reactant complex of the gas-phase oxidative addition Ru(C2H5)Cp(CO) + PH3 → RuH(C2H5)(PH2)Cp(CO), singlet spin state by r²SCAN-D4//ωB97X-D3(BJ) (remark: not checked against measurements) -> ΔH(298 K) relative to separated reactants -116.1 kJ/mol
product complex of the gas-phase ligand exchange Ir(acac)(CO)2 + TiCl4 → IrCl(CO)2 + Ti(acac)Cl3, singlet; acac: acetylacetonate by PW6B95-D3(BJ)//ωB97X-D3(BJ) (remark: not checked against measurements) -> ΔH(298 K) relative to separated reactants -96.2 kJ/mol
reactant complex of the gas-phase ligand exchange Ta((CH3)3CN)(N(CH3)2)3 + Al(CH3)3 → Ta((CH3)3CN)(N(CH3)2)2(CH3) + Al(N(CH3)2)(CH3)2, singlet spin state by r²SCAN-D4//ωB97X-D3(BJ) (remark: not checked against measurements) -> ΔH(298 K) relative to separated reactants -94.1 kJ/mol
entrance-channel complex of the protolysis PtCl2(CO)2(g) + (CH3)2NNH2(g) → Pt(CH3N(CH3)NH)Cl(CO)2(g) + HCl(g), singlet spin state by PW6B95-D3(BJ)//ωB97X-D3(BJ) (remark: not checked against measurements) -> ΔH(298 K) relative to separated reactants -34.2 kJ/mol
initial complex formed between Ti(NH2)3Cl and NH3 in the gas phase before protolytic cleavage to Ti(NH2)4 and HCl, singlet spin state by ωB97M-V//ωB97X-D3(BJ) (remark: not checked against measurements) -> ΔH(298 K) relative to separated reactants -39.5 kJ/mol
an intermediate of the gas-phase insertion RuCl2(CO)3 + SiF2 → Ru(SiClF2)Cl(CO)3, singlet, with both the old and the new bonds by r²SCAN-D4//ωB97X-D3(BJ) (remark: not checked against measurements) -> ΔH(298 K) relative to separated reactants -233.3 kJ/mol
reactant complex of the gas-phase abstraction Ru(C2H5)Cp(CO)2 + F → Ru(C2H4)Cp(CO)2 + HF, doublet state by PW6B95-D3(BJ)//ωB97X-D3(BJ) (remark: not checked against measurements) -> ΔH(298 K) relative to separated reactants -164.9 kJ/mol
pre-reactive complex for the oxidative addition reaction RhCl(CO)2 + Cl2 → RhCl3(CO)2 in the gas phase, singlet spin state by PBE0-D3(BJ)//ωB97X-D3(BJ) (remark: not checked against measurements) -> ΔH(298 K) relative to separated reactants -65.3 kJ/mol
entrance-channel complex of the protolysis RuCl4(g) + CH3CH(CH3)OH(g) → Ru(CH3CH(CH3)O)Cl3(g) + HCl(g), singlet spin state by r²SCAN-D4//ωB97X-D3(BJ) (remark: not checked against measurements; a ground state's spin is unsure) -> ΔH(298 K) relative to separated reactants -65.9 kJ/mol
the product complex of the gas-phase ligand exchange Hf(CH3)Cl3 + Al(CH3)3 → Hf(CH3)2Cl2 + Al(CH3)2Cl, singlet by ωB97M-V//ωB97X-D3(BJ) (remark: not checked against measurements) -> ΔH(298 K) relative to separated reactants -69.1 kJ/mol
prereaction complex for the ligand exchange SiH2I2(g) + Al(C2H5)3(g) → SiH2ICH2CH3(g) + Al(C2H5)2I(g), singlet spin state by r²SCAN-D4//ωB97X-D3(BJ) (remark: not checked against measurements) -> ΔH(298 K) relative to separated reactants -23.9 kJ/mol
reactant complex of the gas-phase oxidative addition IrCp(CO) + Cl2 → IrCpCl2(CO), 2S+1 = 3 by ωB97M-V//ωB97X-D3(BJ) (remark: not checked against measurements; strong spin-orbit coupling is left out) -> ΔH(298 K) relative to separated reactants -5.0 kJ/mol
entrance-channel complex of the protolysis ZrCl4(g) + HN(CH3)2(g) → Zr(N(CH3)2)Cl3(g) + HCl(g), singlet spin state by ωB97M-V//ωB97X-D3(BJ) (remark: not checked against measurements) -> ΔH(298 K) relative to separated reactants -108.7 kJ/mol
intermediate of the gas-phase ligand exchange Hf(N(CH3)2)4 + AlI3 → Hf(N(CH3)2)3I + Al(N(CH3)2)I2, multiplicity 1, old and new bonds coexisting, off-pathway by ωB97M-V//ωB97X-D3(BJ) (remark: not checked against measurements) -> ΔH(298 K) relative to separated reactants -200.1 kJ/mol
prereaction complex for the ligand exchange RhF6(g) + Ga(CH3)3(g) → Rh(CH3)F5(g) + Ga(CH3)2F(g), on the quartet potential energy surface by ωB97M-V//ωB97X-D3(BJ) (remark: not checked against measurements) -> ΔH(298 K) relative to separated reactants -335.2 kJ/mol
the reactant complex of the gas-phase protolysis Sc(CH3O)2Cl + CH3OH → Sc(CH3O)3 + HCl, singlet by PBE0-D3(BJ)//ωB97X-D3(BJ) (remark: not checked against measurements) -> ΔH(298 K) relative to separated reactants -104.2 kJ/mol
the product complex of the gas-phase ligand exchange SiH2I2 + Al(C2H5)3 → SiH2ICH2CH3 + Al(C2H5)2I, singlet by ωB97M-V//ωB97X-D3(BJ) (remark: not checked against measurements) -> ΔH(298 K) relative to separated reactants -150.1 kJ/mol
the reactant complex of the gas-phase ligand exchange MoBr4 + SiH2I2 → MoBr3I + SiH2BrI, triplet by ωB97M-V//ωB97X-D3(BJ) (remark: not checked against measurements) -> ΔH(298 K) relative to separated reactants -15.9 kJ/mol
product complex of the vapor-phase ligand redistribution RuHF4 + BH3 → RuH2F3 + BH2F, on the quartet potential energy surface by r²SCAN-D4//ωB97X-D3(BJ) (remark: not checked against measurements) -> ΔH(298 K) relative to separated reactants -57.5 kJ/mol
product complex of the gas-phase ligand exchange Ru(acac)2(CO)2 + AlH3 → RuH(acac)(CO)2 + AlH2(acac), singlet; acac: acetylacetonate by r²SCAN-D4//ωB97X-D3(BJ) (remark: not checked against measurements) -> ΔH(298 K) relative to separated reactants -307.5 kJ/mol
gas-phase pre-insertion complex of MoO2Cl2 and GeH2 leading to MoO2(GeH2Cl)Cl, singlet spin state by ωB97M-V//ωB97X-D3(BJ) (remark: not checked against measurements) -> ΔH(298 K) relative to separated reactants -80.2 kJ/mol
reactant complex of the gas-phase abstraction Ru(Me-amd)2(CO)2 + OH → Ru(CH3NC(CH3)NCH2)(Me-amd)(CO)2 + H2O, doublet; Me-amd: N,N'-dimethylacetamidinate by PW6B95-D3(BJ)//ωB97X-D3(BJ) (remark: not checked against measurements) -> ΔH(298 K) relative to separated reactants -38.4 kJ/mol
reactant complex of the gas-phase protolysis Sc(N(CH3)2)3 + HI → Sc(N(CH3)2)2I + HN(CH3)2, singlet spin state by ωB97M-V//ωB97X-D3(BJ) (remark: not checked against measurements) -> ΔH(298 K) relative to separated reactants -34.9 kJ/mol
the reactant complex of the gas-phase abstraction Cu(acac)2 + O → Cu(CH3C(O)CHC(CH2)O)(acac) + OH, quartet; acac: acetylacetonate by r²SCAN-D4//ωB97X-D3(BJ) (remark: not checked against measurements) -> ΔH(298 K) relative to separated reactants -16.6 kJ/mol
an intermediate of the gas-phase reaction Ru(C2H5)Cp(CO)2 + Si(NH2)(OSiH3)3 → Ru(NHSi(OSiH3)3)Cp(CO)2 + C2H6, singlet, in which the incoming O or N is bound to a CO's carbon; second reactant: a molecular model of an amino group on oxide; surface modeled: silicon oxynitride by ωB97M-V//ωB97X-D3(BJ) (remark: not checked against measurements) -> ΔH(298 K) relative to separated reactants 35.8 kJ/mol
the reactant complex of the gas-phase oxidative addition Cu(acac) + N2H4 → Cu(acac)(NH2)2, singlet; acac: acetylacetonate by ωB97M-V//ωB97X-D3(BJ) (remark: not checked against measurements) -> ΔH(298 K) relative to separated reactants -118.5 kJ/mol
reactant complex of the gas-phase ligand exchange WOF4 + SiH3N(CH3)2 → WO(N(CH3)2)F3 + SiH3F, singlet spin state by PBE0-D3(BJ)//ωB97X-D3(BJ) (remark: not checked against measurements) -> ΔH(298 K) relative to separated reactants -85.9 kJ/mol
the reactant complex of the gas-phase abstraction Rh(C2H4)2(acac) + Br → Rh(CH3C(O)CHC(CH2)O)(C2H4)2 + HBr, doublet; acac: acetylacetonate by PW6B95-D3(BJ)//ωB97X-D3(BJ) (remark: not checked against measurements) -> ΔH(298 K) relative to separated reactants -135.5 kJ/mol
reactant complex of the gas-phase protolysis Hf(N(CH3)2)3Cp + CH3OH → Hf(N(CH3)2)2(CH3O)Cp + HN(CH3)2, singlet spin state by PW6B95-D3(BJ)//ωB97X-D3(BJ) (remark: not checked against measurements) -> ΔH(298 K) relative to separated reactants -29.0 kJ/mol
prereaction complex for the ligand exchange W(CH3)3F3(g) + Al(CH3)3(g) → W(CH3)4F2(g) + Al(CH3)2F(g), singlet spin state by PW6B95-D3(BJ)//ωB97X-D3(BJ) (remark: not checked against measurements) -> ΔH(298 K) relative to separated reactants -59.5 kJ/mol
reactant complex of the gas-phase protolysis WHCp2F + HF → WCp2F2 + H2, singlet spin state by r²SCAN-D4//ωB97X-D3(BJ) (remark: not checked against measurements) -> ΔH(298 K) relative to separated reactants -61.1 kJ/mol
reactant complex of the gas-phase abstraction Rh(EtCp)(chd) + H → Rh(cyclo[CH2CHCHCHCHCH])(EtCp) + H2, doublet; chd: 1,3-cyclohexadiene by r²SCAN-D4//ωB97X-D3(BJ) (remark: not checked against measurements) -> ΔH(298 K) relative to separated reactants -121.1 kJ/mol